Computed values

| Compound | System | Functional | Remark | θ$_{sat}$, until sites run out or further molecules gain over 1.3 eV less than the first [molecules per nm²] |
|---|---|---|---|---|
| dried non-crystalline SiO$_2$ featuring exposed, strained Si sites and free OH groups at an areal density of 1.4 nm⁻² | inhibitor layer of butanethiol (bound by BuSH → C4H9S* + H*, opening a bond of the surface), 1.45 nm² supercell | r2SCAN+rVV10 | this method missed its lab check on layers' densities and losses; one more molecule would fit; one patch of a glass that a learned potential made; sensitive to the site; the slab has a lower form | 0.7 |